Calculated properties

Compound, System, Method, Remark, Result
Si3N4/GaN (polar faces), Si atom (bonded to 1 O at 1.64 Å and 3 N at 1.75 to 1.80 Å; bonded to the added O; 1.0 Å into the amorphous Si3N4 from the interface at the N face (000-1) of GaN) at a Si dangling bond (backed by three N) with added OH (charge 0; 1.4 Å into the amorphous Si3N4 from the interface at the N face (000-1) of GaN) in a stack, PBEsol ΔSCF on HSE06 geometries, atoms' shifts narrowly missed their lab check; one small model of the interface; the frozen core made Si's shifts 12% too large in test molecules, "Si 2p CLS vs. the same atom with the defect absent 0.46 eV; Si 2p binding-energy shift excluding final-state screening, vs. the same atom with no defect 0.33 eV; core-hole screening contribution to the Si 2p shift with respect to the same atom in the absence of the defect 0.13 eV"
bilayer of boron phosphide on WSSe (S-W-Se from the bottom) in AbA Ab stacking, "stacking listed bottom to top, anions in uppercase, layers strained to a common in-plane lattice constant", HSE06-D3(BJ) on r²SCAN+rVV10 geometries, not checked against measurements, potential step (top vacuum minus bottom vacuum) 793.0 mV
"slab model of the antipolar orthorhombic Pbca HfO2 (001) surface (free-standing, 6 cation layers)", "indexed on a 10.0 × 5.2 × 5.0 Å cell, bare, doped with 2 N for O and 1 O vacancy per 52 Å² cell, dopants in the outermost cation layer", r²SCAN+rVV10, not checked against measurements, ⟨N_cat⟩ of N 4; average bond length around nitrogen 2.115 Å; average net Bader charge per N atom -1.67 e; minimum N–N separation 2.65 Å; shortest N–V_O distance 2.02 Å; mean change in the vectors of bonds distant from the dopant sites 0.00 Å
stepped Nb(110) surface with a single Hf adatom at a close-packed step, -, RPBE, the same calculation in r2SCAN+rVV10 missed its lab check on barriers; the slab's magnetism may be an artefact, "diffusion barrier for hops on the terrace above the step 0.209 eV; hopping activation energy along the base of the step 0.327 eV; step-descent barrier by hopping, from the upper step edge 1.346 eV; Ehrlich–Schwoebel barrier for hopping (step-descent saddle energy minus terrace saddle energy) 1.090 eV; step-descent barrier by exchange, from the upper step edge 0.510 eV; ΔE_ES for the exchange mechanism, E_TS(descent) − E_TS(terrace) 0.253 eV"